CoLiMnO4 (No. 74) / r2SCAN+U / size of the Co NMR quadrupolar coupling CQ: 19.6 MHz / highest-frequency Co NQR line: 4.19 MHz / principal EFG component Vzz at the Mn site: -3.18 ×10²¹ V/m² / quadrupole asymmetry parameter for manganese: 0.45 / size of the Mn NMR quadrupolar coupling CQ: 25.4 MHz / highest-frequency Mn NQR line: 7.34 MHz
C5H7ClNO4PZn (No. 14) / r2SCAN+rVV10 / size of the Zn NMR quadrupolar coupling CQ: 3.89 MHz / highest-frequency Zn NQR line: 1.11 MHz / principal EFG component Vzz at the P site: 2.35 ×10²¹ V/m² / quadrupole asymmetry parameter for phosphorus: 0.55 / principal EFG component Vzz at the Cl site: 10.7 ×10²¹ V/m² / quadrupole asymmetry parameter for chlorine: 0.03
LiPaS4Sc (No. 74) / DFT (r2SCAN) / size of the Sc NMR quadrupolar coupling CQ: 2.20 MHz / highest-frequency Sc NQR line: 0.471 MHz
C14H15Br2NO (No. 2) / r2SCAN+rVV10 / size of the N NMR quadrupolar coupling CQ: 4.21 MHz / highest-frequency N NQR line: 3.30 MHz
CLa2MnZn (No. 123) / DFT (r2SCAN) / size of the Mn NMR quadrupolar coupling CQ: 155 MHz / highest-frequency Mn NQR line: 46.6 MHz / principal EFG component Vzz at the Zn site: -0.22 ×10²¹ V/m² / quadrupole asymmetry parameter for zinc: 0.00 / size of the Zn NMR quadrupolar coupling CQ: 0.650 MHz / highest-frequency Zn NQR line: 0.195 MHz
HfCrGa5 (P4/mmm) / DFT (r2SCAN) / size of the Cr NMR quadrupolar coupling CQ: 0.912 MHz / highest-frequency Cr NQR line: 0.456 MHz
Cr2Ir3V (No. 65) / DFT (r2SCAN) / size of the Cr NMR quadrupolar coupling CQ: 2.92 MHz / highest-frequency Cr NQR line: 1.55 MHz
La2GaAlO6 (C2/m) / DFT (r2SCAN) / size of the Ga NMR quadrupolar coupling CQ: 1.30 MHz / highest-frequency Ga NQR line: 0.719 MHz / principal EFG component Vzz at the Al site: -0.104 ×10²¹ V/m² / quadrupole asymmetry parameter for aluminum: 0.49 / size of the Al NMR quadrupolar coupling CQ: 0.370 MHz / highest-frequency Al NQR line: 0.106 MHz
Cu2PSiSr (No. 107) / DFT (r2SCAN) / size of the Cu NMR quadrupolar coupling CQ: 3.24 MHz / highest-frequency Cu NQR line: 1.66 MHz / principal EFG component Vzz at the Si site: 3.46 ×10²¹ V/m² / quadrupole asymmetry parameter for silicon: 0.00 / principal EFG component Vzz at the P site: 4.56 ×10²¹ V/m² / quadrupole asymmetry parameter for phosphorus: 0.00
CaK2S4Sn2 (No. 12) / r2SCAN+rVV10 / size of the Ca NMR quadrupolar coupling CQ: 0.972 MHz / highest-frequency Ca NQR line: 0.208 MHz / principal EFG component Vzz at the Sn site: -17.8 ×10²¹ V/m² / quadrupole asymmetry parameter for tin: 0.22
Ga5Pd2Sr (No. 71) / DFT (r2SCAN) / size of the Pd NMR quadrupolar coupling CQ: 22.1 MHz / highest-frequency Pd NQR line: 5.88 MHz
Rb2Sr2UO6 (C2/m) / DFT (r2SCAN) / size of the Sr NMR quadrupolar coupling CQ: 66.6 MHz / highest-frequency Sr NQR line: 11.1 MHz / principal EFG component Vzz at the U site: 35.8 ×10²¹ V/m² / quadrupole asymmetry parameter for uranium: 0.34
NbPt9Zn2 (No. 123) / DFT (r2SCAN) / size of the Zn NMR quadrupolar coupling CQ: 1.14 MHz / highest-frequency Zn NQR line: 0.342 MHz
CoGe2PdSr (No. 119) / DFT (r2SCAN) / size of the Co NMR quadrupolar coupling CQ: 9.93 MHz / highest-frequency Co NQR line: 2.12 MHz / principal EFG component Vzz at the Pd site: 2.50 ×10²¹ V/m² / quadrupole asymmetry parameter for palladium: 0.02 / size of the Pd NMR quadrupolar coupling CQ: 39.9 MHz / highest-frequency Pd NQR line: 12.0 MHz
CrTh2N3 (Immm) / DFT (r2SCAN) / size of the Th NMR quadrupolar coupling CQ: 1186 MHz / highest-frequency Th NQR line: 355 MHz
CoS2Sb (No. 166) / DFT (r2SCAN) / size of the Sb NMR quadrupolar coupling CQ: 303 MHz / highest-frequency Sb NQR line: 91.0 MHz / principal EFG component Vzz at the S site: 4.04 ×10²¹ V/m² / quadrupole asymmetry parameter for sulfur: 0.00 / size of the S NMR quadrupolar coupling CQ: 6.78 MHz / highest-frequency S NQR line: 3.39 MHz
CsBeF3 (Pnma) / DFT (r2SCAN) / size of the Be NMR quadrupolar coupling CQ: 0.461 MHz / highest-frequency Be NQR line: 0.246 MHz
AlCuMg30O32 (No. 123) / DFT (r2SCAN) / size of the Al NMR quadrupolar coupling CQ: 2.05 MHz / highest-frequency Al NQR line: 0.616 MHz
BiGaSnO5 (C2/c) / DFT (r2SCAN) / size of the Ga NMR quadrupolar coupling CQ: 12.8 MHz / highest-frequency Ga NQR line: 6.50 MHz / principal EFG component Vzz at the Sn site: 11.8 ×10²¹ V/m² / quadrupole asymmetry parameter for tin: 0.37
CoCu4S4 (No. 121) / DFT (r2SCAN) / size of the S NMR quadrupolar coupling CQ: 6.93 MHz / highest-frequency S NQR line: 3.48 MHz
Br3GaMg (No. 62) / r2SCAN+rVV10 / size of the Ga NMR quadrupolar coupling CQ: 10.7 MHz / highest-frequency Ga NQR line: 5.91 MHz
Ca2GaRh4Sn3 (No. 115) / DFT (r2SCAN) / size of the Ga NMR quadrupolar coupling CQ: 3.44 MHz / highest-frequency Ga NQR line: 1.72 MHz
Br2CaI2Na2 (No. 12) / r2SCAN+rVV10 / size of the Ca NMR quadrupolar coupling CQ: 1.62 MHz / highest-frequency Ca NQR line: 0.345 MHz / principal EFG component Vzz at the I site: 15.2 ×10²¹ V/m² / quadrupole asymmetry parameter for iodine: 0.23 / size of the I NMR quadrupolar coupling CQ: 253 MHz / highest-frequency I NQR line: 75.2 MHz
GaZr (No. 141) / DFT (r2SCAN) / size of the Ga NMR quadrupolar coupling CQ: 10.8 MHz / highest-frequency Ga NQR line: 6.04 MHz
B2Cs2O7Sb2 (No. 164) / DFT (r2SCAN) / size of the Sb NMR quadrupolar coupling CQ: 409 MHz / highest-frequency Sb NQR line: 123 MHz / principal EFG component Vzz at the B site: 0.059 ×10²¹ V/m² / quadrupole asymmetry parameter for boron: 0.00 / size of the B NMR quadrupolar coupling CQ: 0.058 MHz / highest-frequency B NQR line: 0.029 MHz
SrLa2ZrO6 (R3) / DFT (r2SCAN) / size of the Zr NMR quadrupolar coupling CQ: 13.5 MHz / highest-frequency Zr NQR line: 4.05 MHz
As2PdSb (No. 12) / DFT (r2SCAN) / size of the As NMR quadrupolar coupling CQ: 67.2 MHz / highest-frequency As NQR line: 35.2 MHz
GaNi6Ti (No. 123) / DFT (r2SCAN) / size of the Ga NMR quadrupolar coupling CQ: 0.859 MHz / highest-frequency Ga NQR line: 0.429 MHz
F6KNaU (No. 147) / r2SCAN+U / size of the Na NMR quadrupolar coupling CQ: 4.09 MHz / highest-frequency Na NQR line: 2.04 MHz
CaF5Sb (No. 57) / DFT (r2SCAN) / size of the Sb NMR quadrupolar coupling CQ: 435 MHz / highest-frequency Sb NQR line: 128 MHz
AsCaS3 (No. 14) / DFT (r2SCAN) / size of the As NMR quadrupolar coupling CQ: 7.33 MHz / highest-frequency As NQR line: 3.73 MHz
C19H15N3OS (No. 4) / r2SCAN+rVV10 / size of the S NMR quadrupolar coupling CQ: 36.5 MHz / highest-frequency S NQR line: 20.3 MHz